Simulation summary

Task: estimate the DFT (r2SCAN) result for V3S4 (space group C2/m).
Answer: net spin moment 0.00 Bohr magnetons per atom